Calculated properties

1. Al<sub>2</sub>Ga<sub>2</sub>SbPAs<sub>2</sub> (C2): GGA-PBEsol ΔE relative to the Fmm2 configuration 8.694 meV per atom
2. Ga<sub>2</sub>Tl<sub>2</sub>SeTe<sub>3</sub> (Cmmm): WC (remark: doubtful: it includes the strain energy of another functional's geometry) ΔE relative to the Fmm2 configuration -0.357 meV per atom
3. Mg<sub>2</sub>Na<sub>4</sub>SeS<sub>3</sub> (Amm2): r2SCAN meta-GGA ΔE relative to the Fmm2 configuration 1.225 meV per atom
4. Li<sub>3</sub>PS<sub>2</sub>Se<sub>2</sub> (P-42<sub>1</sub>m), Cmm2-ordered, unlike-pair fraction 29%: PET-OMAD-S (machine-learned potential) (remark: doubtful: the cells may differ in a second way, such as a distortion that only some of them made, so their differences needn't come from the stated change) ΔE relative to the Fmm2 configuration -7.938 meV per atom
5. Nb<sub>4</sub>CN<sub>3</sub> (Pmm2): GGA-PBE (remark: doubtful: it includes the strain energy of another functional's geometry) ΔE relative to the Fmm2 configuration -0.906 meV per atom
6. ordered GaTe0.25Se0.25S0.5 (Amm2): AM05 (remark: doubtful: it includes the strain energy of another functional's geometry) ΔE relative to the Fmm2 configuration -4.444 meV per atom
7. ordered Ta<sub>0.25</sub>Nb<sub>0.75</sub>N (Pmm2): TPSS (remark: doubtful: it includes the strain energy of another functional's geometry) ΔE relative to the Fmm2 configuration -0.674 meV per atom
8. In2Al2As3P (P1): GGA-PBE ΔE relative to the Fmm2 configuration 0.772 meV per atom
9. WMo3N4 (P-6m2): PET-MAD-S 1.6 (machine-learned potential) ΔE relative to the Fmm2 configuration -3.013 meV per atom